| Formula | Symmetry | Case | Functional | Remark | Result |
|---|---|---|---|---|---|
| Ba2AuP | R-3m | neutral H interstitial, 28-atom cell | LDA | doubtful | total magnetization of the cell 0.001 μB; largest single-site spin moment (m$_{max}$) 0.000 μB |
| ScZrGe | P4/nmm | (001) surface plane, 7.5 Å film | HSE06 | - | workfunction 3.02 eV |
| Ca2Au2AsSb | P3m1 | (11-20) surface, 9.0 Å film | PBEsol | - | electron affinity (EA) 3.32 eV |
| BaZnGa | P6$_{3}$/mmc | (11-20) surface plane, 4.4 Å film | rev-vdW-DF2 | doubtful: it includes the strain energy of another functional's geometry | surface energy γ 0.72 J/m^2 |
| Ti3Nb3Ge2Si | P-62m | (10-10) surface, 5.9 Å film | r²SCAN+SOC | - | density of electronic states g(E) within roughly 0.2 eV on either side of the Fermi level 1.083 states/eV per atom |
| ordered WSnTe$_{1.5}$S$_{2.5}$ | P1 | - | rVV10 | doubtful: the cells may differ in a second way, such as a distortion that only some of them made, so their differences needn't come from the stated change | volume per atom 25.9 A^3/atom |
| ordered Na$_{0.8}$Li$_{0.2}$I | Immm | (100) surface plane, 6.7 Å film | PBEsol | - | electron affinity (EA) 2.40 eV |
| Y$_{2}$PdAs$_{2}$ | P6$_{3}$mc | - | PET-OMat-S (machine-learned potential) | - | volume per atom 22.1 A^3/atom |
| Na$_{2}$HgBr$_{4}$ | Cmmm | neutral Hg-on-Na antisite (Hg$_{Na}$), 28-atom cell | GW (G₀W₀@r²SCAN) | - | calculated max. energy gap near E$_{F}$ 1.508 eV; calculated electronic gap between occupied and empty levels 1.415 eV |
| Li2NiO2 | - | (0001) film, about 10 Å thick, with Cu for the outermost Li | PBEsol | - | mean nearest-neighbour (NN) spacing 1.993 Å; thickness t measured between outermost atomic centres 9.135 Å; nearest-neighbour distance from a substitution site to the rest of the slab 2.033 Å |
| chalcopyrite CuBSe$_{2}$ | I-42d | (110) surface plane, 3.7 Å film | PBEsol | - | ionization potential 5.65 eV |
| ZrNbCGe | P-3m1 | (11-20) surface plane, 4.9 Å film | r²SCAN+rVV10 | doubtful: it includes the strain energy of another functional's geometry | surface energy γ 2.43 J/m^2 |
| Sr$_{3}$Pt | P312 | - | r²SCAN+SOC | - | density of electronic states g(E) within roughly 0.4 eV on either side of the Fermi level 0.608 states/eV per atom |
| V$_{8}$Ga$_{2}$C$_{3}$N$_{3}$ | P-3m1 | Ta at the vanadium position (Ta$_{V}$) (next to 3 N), 12.5% Ta | PBEsol+DMFT | - | largest lasting magnetic moment of any d shell in the paramagnetic regime 0.537 μB; largest instantaneous d-electron local moment 1.866 μB |
| PdAu$_{12}$Ag$_{3}$ | P4/mmm | neutral Ag-on-Au antisite (Ag$_{Au}$) (site 4 of 5), 32-atom cell | AM05 | - | density of electronic states g(E) within roughly 0.4 eV on either side of the Fermi level 0.303 states/eV per atom |
| YBiO$_{4}$ | C2/c | (010) surface plane, 5.5 Å film | r2SCAN | - | electron affinity (EA) 5.50 eV |
| Ga$_{4}$N$_{2}$PAs | Pm | neutral vacancy on the P sublattice (V$_{P}$), 32-atom cell, from the pure elements | LDA | doubtful: it includes the strain energy of another functional's geometry | formation energy 0.98 eV |
| Y3Co2 | - | (0001) film, about 12 Å thick, with La for the outermost Y | vdW-DF-cx+U+SOC | - | density of electronic states g(E) within roughly 0.2 eV on either side of the Fermi level 0.588 states/eV per atom |
| Ti$_{5}$In | Amm2 | - | MACE-MPA-0 (machine-learned potential) | - | incompressibility 107 GPa |
| YTiIr2Al | I-4m2 | (100) surface, 8.0 Å film | optB86b-vdW | - | workfunction 3.99 eV |
| Au$_{5}$AgGa | P4/mmm | - | r²SCAN-L | - | density of electronic states g(E) within roughly 0.4 eV on either side of the Fermi level 0.290 states/eV per atom |
| PbMn$_{2}$Br$_{6}$ | C2/m | - | LDA | - | volume per atom 27.6 A^3/atom |
| RuIr | I41/amd | (110) surface, 9.4 Å film | MS-PBEl | - | workfunction 4.69 eV |
| Ti$_{8}$Co$_{7}$Ir | I4/mmm | - | HSE12 | - | net magnetization 0.46 μ_B/atom |